Formula; Symmetry; Case; Theory; Remark; Formation energy [eV per atom]
CoNiAsP; P-3m1; (4,4) superlattice; SevenNet-0 (machine-learned potential); -; -0.41
Sc2TaNbO8; Pmmm; (1,1) superlattice; r2SCAN; doubtful: it includes the strain energy of another functional's geometry; -3.40
Sn4SSeTe2; Pm; -; rev-vdW-DF2; -; -0.38
calcium magnesium silicide; Pnma; -; PBE; -; -0.44